First-principles data

formula	symmetry	case	theory	remark	energy relative to the Cm ordering with 44% unlike pairs [meV atom⁻¹]
In3As2Sb	Cm, no. 8	-	DFT-r2SCAN	-	1.193
SnSi2Ge3	Cm, no. 8	Cm atomic arrangement with 50% mixed pairs	DFT-PBEsol	-	-12.22
GaAl2N3	Cm, no. 8	Cm atomic arrangement with 39% mixed pairs	MACE-MPA-0 (machine-learned potential)	-	-3.449
ordered CdS0.5Se0.5	Cm, no. 8	Cm atomic arrangement with 50% mixed pairs	revPBE	doubtful: it includes the strain energy of another functional's geometry	-0.977
Ga2AlAs3	Cm, no. 8	-	DFT-r2SCAN	doubtful: it includes the strain energy of another functional's geometry	-0.576
CdZn2Te3	Cm, no. 8	Cm atomic arrangement with 39% mixed pairs	DFT-PBEsol	doubtful: it includes the strain energy of another functional's geometry	-2.470
ordered Al0.5Ga0.5As	Cm, no. 8	-	DFT-PBEsol	-	0.125